crystal & symmetry & system & method & remark & result \\
\hline
CrCo3 & I4/mmm, no. 139 & +1% (001) biaxial strain & MVS & doubtful & density of states within about 0.2 eV of the Fermi energy 1.032 states/eV per atom; mean Fermi speed 3.128 10⁵ m/s; spin polarisation in the vicinity of the Fermi level -66.02 %; largest atomic spin magnetic moment 2.708 Bohr magnetons \\
KFe2S2 & I4/mmm & - & DFT-r2SCAN & - & density of states within about 0.2 eV of the Fermi energy 0.350 states/eV per atom \\